Simulation summary

According to r2SCAN+rVV10//rev-vdW-DF2, the reaction Ir(EtCp)(chd)* + O* → Ir(cyclo[C(CHCH3)CHCHCHCH])(chd)* + OH* on Ir(211) precovered with 7.7 O per nm² (1.82 nm² cell, chd: 1,3-cyclohexadiene) (remark: the same calculation in rev-vdW-DF2 missed its lab check on clean surfaces' barriers; the clean surface's cell may differ in width) has a TS energy shift, covered minus clean surface, gas-referenced of 3.55 eV.